Calculated properties

hybrid DFT (HSE06) predicts that trigonal YBiO2S (P3m1) has a calculated min. direct gap of 3.803 eV.